FrCdP [P4/nmm, #129]
functional: PET-MAD-S 1.6+D3(BJ) (machine-learned potential)
incompressibility: 32 GPa